Simulation summary

1. antipolar orthorhombic (Pbca) HfO2 with Si on 6.25% of the cation sites, clamped to the polar phase's (001) plane at -1% biaxial strain, in its own lowest orientation, one quasi-random Hf30Si2O64 cell: r²SCAN+rVV10 average Bader charge per Si atom 3.27 e, average Bader charge per Hf atom 2.73 e, average Bader charge per O atom -1.38 e
2. Mo(110), with half a layer of O in threefold hollows (2×1), C atom (in C5HF6O2; bonded to O and 2 C; one of 2 alike) of reacted hexafluoroacetylacetone (enol) (split into C5HF6O2 (on Mo) and H (on O)), coverage 0.89 per nm²: r²SCAN ΔSCF on r²SCAN+rVV10 geometries (remark: its lab check passed, but had no case like this; other products may be lower) BE(C 1s) relative to the Fermi edge with single-line experimental calibration 284.72 eV
3. La_Al substitution in the TaN(001)/amorphous Al₂O₃/TaN(001) sandwich containing 4.8 extra O per nm², amorphous Al₂O₃ region, 8.6 Å away from the last atomic plane of the electrode at interface 2, bonded to 4×O, 8.0×10¹³ cm⁻²: LAK (remark: one site in one model; the defect moves or rebonds away from this site) charge state at the electrode Fermi level 0.00 e, Bader electron transfer from the defect to the electrode 0.03, atoms-in-molecules (AIM) net charge on the lanthanum atom 2.16 e
4. formation of MoOCl₃ and CH₃Cl from MoOCl₄ and CH₃ via gas-phase abstraction: ωB97X-D3(BJ) doublet TS entropy relative to isolated reactants (T = 298 K, p = 1 bar) -106.9 J/(mol K), change in zero-point energy on going from the free reactants to the doublet transition state 4.9 kJ/mol
5. the gas-phase dissociative electron attachment e⁻ + ZnEt(OtBu) → ZnEt⁻ + OtBu: ωB97M-V//ωB97X-D3(BJ) (remark: not checked against measurements) thermochemical threshold Eth(0 K) 3.00 eV
6. MnP-structure PtSi(010) / 7-plane Ta-terminated rock-salt TaN(111) / MnP-structure PtSi(010), stack listed bottom to top, 1:4:1 surface unit cells, maximum strain 2.9%, twist between close-packed rows of successive crystals 15° then 15°: PBEsol + Landauer transport (remark: the same calculation in r2SCAN missed its lab check on sharp joins of pure metals; an idealized interface; a layer is distorted or partly rebuilt) specific resistance 3.34 fΩ m², average reflection probability R 58.5 %, area-normalized Landauer conductance 0.1755 ×10¹⁵ S/m²
7. Zr(NMe2)4 adsorbed on hydroxylated anatase TiO2(001), with 4.7 terminal OH per nm², coverage 0.78 per nm², reacted: ZrC8H26N4 (with H2 from the surface, on O): ωB97M-V//r²SCAN+rVV10 (remark: not checked against measurements; the real surface's reconstruction is left out; other products may be lower) reactive adsorption energy from the gas (negative if exothermic) -3.89 eV
8. ion-pair production in the gas phase (e + CF₃CH₂OH → CF₂CH₂OH⁺ + F⁻ + e), parent molecule: 2,2,2-trifluoroethanol: B2GP-PLYP-D3(BJ)//ωB97X-D3(BJ) (remark: not checked against measurements) thermochemical threshold Eth(0 K) 9.85 eV